transition-state theory on HSE06-D3(BJ)//r²SCAN+rVV10 predicts that the etch step (*O)Si(OH)3 + H2O(g) + NH3(g) → *OH + NH3(g) + Si(OH)4(g) (H2O breaking the last Si-O back bond, with NH3 as the proton's relay; once the site has reacted with 2 H2O) on amorphous SiO2 with 4.1 OH per nm² (at the Si that starts bonded to O at 1.60, O at 1.61, O at 1.63 and O at 1.64 Å, whose 1.63 Å bond breaks, 1.45 nm² cell) (remark: r2SCAN+rVV10 missed its lab check on barriers; a higher saddle may lie on the way; one patch of a glass that a learned potential made; one site of one small amorphous model; the products lie above the transition state; the reference surface relaxed to a lower form; the surface is metastable, as it has a lower form) has a log₁₀ of the surface reaction rate constant k (s⁻¹) from the adsorbed state at 25 °C of -11.1, a log₁₀ of the surface reaction rate constant k (s⁻¹) from the adsorbed state at 250 °C of -1.2 and a log₁₀ of the surface reaction rate constant k (s⁻¹) from the adsorbed state at 600 °C of 4.1.